Computed values

| Compound | System | Theory | Remark | Result |
|---|---|---|---|---|
| one H atom on free-standing monolayer h-BN with a four-atom hole (one B and its three neighbours) | - | transition-state theory on r2SCAN+rVV10 | not checked against measurements; bonds of the sheet break open; only between two bound sites, not for getting free; leaving the opening costs more; rough, by a factor of ten or more; no tunnelling | lg(k_cross/s⁻¹) for the barrier through the sheet (from the landing site, 25 °C) 9.9; log10 of the prefactor for crossing the barrier through the sheet in s⁻¹, from where it lands, 25 °C 13.8; lg(k_cross/s⁻¹) for the barrier through the sheet (from the landing site, 400 °C) 11.7; log10 of the prefactor for crossing the barrier through the sheet in s⁻¹, from where it lands, 400 °C 13.4 |
| defect-free freestanding 1H-WS2 monolayer with one B atom on it | - | transition-state theory on r2SCAN+rVV10 | not checked against measurements; bonds of the sheet break open; only between two bound sites, not for getting free; rough, by a factor of ten or more; no tunnelling | lg(k_cross/s⁻¹) for the barrier through the sheet (from the landing site, 25 °C) 4.9; log10 of the prefactor for crossing the barrier through the sheet in s⁻¹, from where it lands, 25 °C 13.2; lg(k_cross/s⁻¹) for the barrier through the sheet (from the landing site, 400 °C) 9.4; log10 of the prefactor for crossing the barrier through the sheet in s⁻¹, from where it lands, 400 °C 13.1 |
| one Br atom on free-standing graphene with a divacancy whose 4 rim atoms are replaced by N and O in turn | - | transition-state theory on RPBE-D3(0) on r2SCAN+rVV10 geometries | not checked against measurements; bonds of the sheet break open; the atom probably desorbs more easily than it passes; rough, by a factor of ten or more; no tunnelling | lg(k_cross/s⁻¹) for the barrier through the sheet (from the landing site, 25 °C) -39.0; lg(k_cross/s⁻¹) for the barrier through the sheet (from the landing site, 400 °C) -11.0 |
| one Ar atom on free-standing monolayer 1H-MoSe2 with O in place of one Se of the upper face | - | transition-state theory on HSE06-D3(BJ) on r2SCAN+rVV10 geometries | not checked against measurements; bonds of the sheet break open; new bonds form within the sheet; assumes that the spin changes freely; rough, by a factor of ten or more; no tunnelling | log10 k (through-sheet barrier-crossing rate k in s⁻¹ per opening, from gas at 1 bar, 25 °C) -130.4; log10 k (through-sheet barrier-crossing rate k in s⁻¹ per opening, from gas at 1 bar, 400 °C) -54.4 |
| one F atom on free-standing monolayer h-BN with a 21.8° tilt boundary of pentagons and heptagons, with N-N bonds | the relaxed defect's two sides differ, and one is called the upper | transition-state theory on r2SCAN+rVV10 | not checked against measurements; bonds of the sheet break open; the atom probably desorbs more easily than it passes; rough, by a factor of ten or more; no tunnelling | lg k (s⁻¹) for through-sheet crossing from the site reached on landing from above, 25 °C -56.0; log10 of the prefactor for crossing the barrier through the sheet in s⁻¹ (from where it lands from above, 25 °C) 12.3; lg k (s⁻¹) for through-sheet crossing from the site reached on landing from above, 400 °C -17.8; log10 of the prefactor for crossing the barrier through the sheet in s⁻¹ (from where it lands from above, 400 °C) 12.5 |
| one Si atom on free-standing graphene with a four-atom hole (one C and its three neighbours) | - | transition-state theory on HSE06-D3(BJ) on r2SCAN+rVV10 geometries | not checked against measurements; bonds of the sheet break open; only between two bound sites, not for getting free; leaving the opening costs more; rough, by a factor of ten or more; no tunnelling | lg(k_cross/s⁻¹) for the barrier through the sheet (from the landing site, 25 °C) 0.0; lg(k_cross/s⁻¹) for the barrier through the sheet (from the landing site, 400 °C) 7.0 |
| one Se atom on free-standing monolayer h-BN with a 21.8° tilt boundary of pentagons and heptagons, with B-B bonds | the relaxed defect's two sides differ, and one is called the upper | transition-state theory on HSE06-D3(BJ) on r2SCAN+rVV10 geometries | not checked against measurements; bonds of the sheet break open; the atom probably desorbs more easily than it passes; rough, by a factor of ten or more; no tunnelling | lg k (s⁻¹) for through-sheet crossing from the site reached on landing from above, 25 °C -83.1; lg k (s⁻¹) for through-sheet crossing from the site reached on landing from above, 400 °C -30.0 |
| lone H2O molecule on free-standing 2D h-BN with a tetravacancy of one N and its three neighbours, the pore rim of 6 atoms each carrying one H | - | transition-state theory on RPBE-D3(0) on r2SCAN+rVV10 geometries | not checked against measurements; rough, by a factor of ten or more; no tunnelling | log10 k (through-sheet barrier-crossing rate k in s⁻¹ per opening, from gas at 1 bar, 25 °C) -6.8; log10 k (through-sheet barrier-crossing rate k in s⁻¹ per opening, from gas at 1 bar, 400 °C) -0.5 |
| one Si atom on free-standing monolayer 1H-WS2 with one S vacancy in the upper face | - | transition-state theory on rev-vdW-DF2 on r2SCAN+rVV10 geometries | not checked against measurements; bonds of the sheet break open; the atom probably desorbs more easily than it passes; assumes that the spin changes freely; rough, by a factor of ten or more; no tunnelling | lg k (s⁻¹) for through-sheet crossing from the site reached on landing from above, 25 °C -60.8; lg k (s⁻¹) for through-sheet crossing from the site reached on landing from above, 400 °C -20.0 |